{"formula": "RhZn6(010) surface", "sg": "Cmmm, orthorhombic", "xc": "r2SCAN+rVV10", "E_vac − E_F [eV]": 3.93}
{"formula": "MgCdSe2(210) surface", "sg": "Pna21, orthorhombic", "xc": "DFT (r2SCAN)", "specific surface energy [J/m^2]": 0.41}